Calculated properties

When Cu (fcc) sigma-3 (112)[1-10] symmetric tilt grain boundary containing Ta (solute at the most compressed Cu site of the GB, 1 atom per 0.63 nm²) is calculated with r²SCAN (remark: this method missed its lab check), the energy of the segregated solute minus that of the solute on a substitutional site in bulk Cu is 0.38 eV.